First-principles data

r2SCAN+U predicts that Co2FeSnO6 [R3] (at T = 300 K) has a lattice thermal conductivity of 14 W/m·K, a lattice contribution to thermal conductivity in the isotopically pure limit of 15 W/m·K, a lattice thermal conductivity at a crystallite size of 100 nm of 7.3 W/m·K, a lattice thermal diffusivity α$_{L}$ of 4.8 mm²/s, a constant-volume heat capacity of 3.02 MJ/(m³ K) and an anharmonic phonon line width in % of frequency (heat-capacity-weighted average) of 1.3.